At the DFT (r2SCAN) level, Li₃AuO₂ in P4₂/mnm shows an electron density of states mass of 2.9 m_e, an effective density of conduction states at 300 K of 1.3e+20 per cm³, a distance to the next conduction band of 0.00 eV, a hole mass of 3.1 m_e, a hole density of states mass of 4.3 m_e and an effective density of valence states at 300 K of 2.3e+20 per cm³.

At the DFT (r2SCAN) level, clinopyroxene CaMgGe₂O₆ shows an electron density of states mass of 0.41 m_e, an effective density of conduction states at 300 K of 6.6e+18 per cm³, a distance to the next conduction band of 1.88 eV, a hole mass of 2.6 m_e, a hole density of states mass of 3.6 m_e and an effective density of valence states at 300 K of 1.7e+20 per cm³.